MgCp2 adsorbed on bare monoclinic HfO2(001), coverage 0.95 per nm², intact
functional: ωB97M-V//r2SCAN+rVV10
remark: not checked against measurements; partly dissociated, with a bond stretched by over 18%; the surface is metastable, as it has a lower form; a bond of the surface opens
adsorption energy (negative if bound): -3.04 eV

hydroxyl-terminated wurtzite ZnO(0001) with bridging OH at a surface density of 5.6 nm⁻², surface Zn atom (bonded to 4 O; 1.3 Å below the adsorbate-free surface's top heavy atom; Zn-O 1.95 to 2.11 Å; one of 2 alike) beside the adsorbed product of the step O-H* + O-GaMe2* → (O)2GaMe* + CH4 (earlier: GaMe3 binds at O-H and loses Me as CH4), adsorbed at an areal density of 0.92/nm²
functional: r2SCAN ΔSCF on r2SCAN+rVV10 geometries
remark: its lab check passed, but had no case like this; the slab has an unscreened polarization field; the slab's own field lowers the top's lines by roughly 0.2 eV against the substrate's; its calibration, in a metal, may not carry over; the product may have lower forms
core-level Zn 2p3/2 binding energy (from the vacuum level of the adsorbate-free surface, calibrated to one measured line): 1024.65 eV

amorphous Ga-Zn oxide (Ga:Zn = 1:2), O atom (neighbours Ga at 1.78 Å (which has 4 O), Ga at 1.80 Å (4 O), Zn at 2.44 Å (5 O)), defect-free, quenched sample 7, rearranged to a lower form, 1 eV broadening, energy scale calibrated to ZnO's measured peak
functional: LAK with a full core hole on r2SCAN geometries
remark: such values missed their lab check; a learned potential made the glass
onset of the O K-edge absorption (where the cross-section reaches 0.25 Mb): 531.55 eV
centroid of the O K-edge absorption (over 528 to 548 eV): 538.49 eV
peak energy of the O K-edge absorption (1st of 3 peaks): 533.5 eV
peak energy of the O K-edge absorption (2nd of 3 peaks): 536.5 eV
peak energy of the O K-edge absorption (3rd of 3 peaks): 540.8 eV

the reaction Ir(Me-amd)(CO)2* → Ir(Me-amd)(CO)* + CO* on Ir(111) precovered with 1.9 Me-amd per nm², 1.61 nm² cell, Me-amd: N,N'-dimethylacetamidinate
functional: rev-vdW-DF2
remark: this method missed its lab check on clean surfaces' barriers
activation barrier from the adsorbed reactant: 0.15 eV
energy of the transition state relative to the gas-phase reactant: -2.96 eV
energy of the transition state less that on the clean surface, both relative to the gas: 0.36 eV

adsorbed Pt monomer on Cu(110) stretched biaxially by 1.5%
functional: r2SCAN+rVV10
remark: not checked against measurements
hopping diffusion barrier in the easiest direction: 0.503 eV
hopping diffusion barrier in the second easiest direction: 2.051 eV
barrier for exchange with a surface atom: 0.359 eV

reaction cyclo[CH(Si)CHCHCHCH]* → (Cp)* + Si* on Mo/Si-terminated tetragonal MoSi2(110)
functional: harmonic transition-state theory on optB88-vdW//rev-vdW-DF2
remark: the same calculation in rev-vdW-DF2 missed its lab check on barriers
log10 of the forward rate constant in s⁻¹ (200 °C): 10.0
log10 of the forward rate constant in s⁻¹ (300 °C): 10.6
log10 of the forward rate constant in s⁻¹ (400 °C): 11.0
log10 of the backward rate constant in s⁻¹ (300 °C, per site at unit coverages): 9.1

clean Ru(0001), band of the Mo-O stretch of O bonded to Mo (one mode per cell) at the reacting site after the step MoO2Cl* → MoO2* + Cl* (earlier: MoO2Cl2 dissociates at its bond to Cl), 1.0 nm² supercell
functional: PBEsol
remark: the product may have lower forms
mean length of the stretching bonds: 1.702 Å

TiI4 on N(CH3)2-covered C54 TiSi2(111) (Si-terminated, initially 3.7 N(CH3)2/nm²), 1.36 nm² surface supercell
functional: r2SCAN+rVV10//rev-vdW-DF2
remark: the same calculation in rev-vdW-DF2 missed its lab check on clean surfaces; an adsorbed state may be short-lived; it binds differently on the clean surface
change in adsorption energy from the clean surface (positive if weaker): 0.51 eV